DFT results

RPBE + dilute-defect thermodynamics predicts that Hf2Si (I4/mcm) (0.2 at.% excess Si) (remark: the same calculation in r2SCAN missed its lab check on diffusion in compounds; a lower path may exist) has an effective diffusion activation energy, interstitial Hf, c direction, 300 °C, including formation and migration contributions of 8.62 eV.